Simulation summary

r2SCAN+rVV10 run on a free-standing (-101) film of 8 cation layers cut from monoclinic (P21/c) Hf0.5Zr0.5O2, Hf and Zr in alternate planes, with 3 HCl taken up on each face per 35 Å² cell (remark: not checked against measurements; sensitive to the arrangement of H) finished: magnitude of the difference between its faces' vacuum levels = 0.01 eV, change in ionisation energy from the bare film (from the bulk band edge, mean of both faces) = 1.74 eV
r2SCAN+rVV10 run on a free-standing (110) film of 6 cation layers cut from tetragonal (P42/nmc) HfO2, indexed on a 3.6 × 3.6 × 5.2 Å cell, with 1 H2O taken up on each face per 26 Å² cell (remark: not checked against measurements; it may have no barrier to the lower form; sensitive to the arrangement of H; only metastable) finished: magnitude of the difference between its faces' vacuum levels = 0.03 eV
r2SCAN+rVV10 run on free-standing ZrO₂ slab (parent phase: polar orthorhombic Pca21, orientation: (010), cation layers: 6), polar axis c, with 2 H2O taken up on each face per 27 Å² cell (remark: not checked against measurements; sensitive to the arrangement of H) finished: magnitude of the difference between its faces' vacuum levels = 0.00 eV, change in ionisation energy from the bare film (from the bulk band edge, mean of both faces) = -0.45 eV